Calculated properties

PET-OMat-S (machine-learned potential) predicts that CaZnP (C2/m) has a formation energy of -0.77 eV/atom. LDA predicts that InAuGeSe4 (I-4, No. 82) (remark: doubtful: it includes the strain energy of another functional's geometry) has a formation energy of -0.27 eV/atom. r²SCAN gives Ir3Ta (P6_3/mmc, No. 194) a density of states within about 0.4 eV of the Fermi level of 0.362 states/eV per atom. r²SCAN gives 1T-MnSe2 a density of states within about 0.4 eV of the Fermi level of 0.266 states/eV per atom, a spin polarisation near the Fermi level of 75.29 % and a largest spin moment on one atom of 3.351 μB. Experiment gives MnSe2 (cubic, Pa-3) an ordered moment of 5 μB (for Mn, 4.2 K).